Hartree-Fock predicts that ordered Mg₀.₂Cd₀.₈S₀.₄Se₀.₆ [R3m] (-4.5% uniaxial strain along [0001], other dimensions held) has a total energy per atom referenced to zero strain of 17.12 meV atom⁻¹ and a uniaxial tensile stress (negative in compression) of -4.258 GPa.